| Formula | Case | Functional | Hirshfeld charge on Fe [e] | Stockholder (Hirshfeld) charge on each carbon monoxide ligand [e] | Hirshfeld charge on the nitrosyl ligand [e] | Hirshfeld spin on Fe | sum of the C and O Hirshfeld spin populations in each carbonyl ligand | Hirshfeld spin population on the nitrosyl ligand |
|---|---|---|---|---|---|---|---|---|
| gaseous Fe(CO)2(NO) | name: dicarbonyl(nitrosyl)iron | ωB97X-D3(BJ) | 0.17 | 0.01 | -0.20 | 2.30 | -0.04 | -1.22 |